DFT results

When stannite CuZn2InSe4 is calculated with a model fitted to full electron-phonon transport (PBEsol, on bands fitted to HSE06's), the n-type PF_max is 11 μW/(cm K²).
We ran a model fitted to full electron-phonon transport (PBEsol, on bands fitted to HSE06's) on TbZnSbO (P4/nmm) and found that its n-type PF_max is 7.3 μW/(cm K²).
We ran a model fitted to full electron-phonon transport (PBEsol, on bands fitted to HSE06's) on MgCdZn2S4 (I-42m) and found that its n-type PF_max is 3.7 μW/(cm K²).
When AgCd2InS4 (I-42m) is calculated with a model fitted to full electron-phonon transport (PBEsol, on bands fitted to HSE06's), the n-type PF_max is 5 μW/(cm K²).
We ran a model fitted to full electron-phonon transport (PBEsol, on bands fitted to HSE06's) on SrZn2O3 (Pmn21) (carriers: electrons) and found that its n-type PF_max is 3 μW/(cm K²).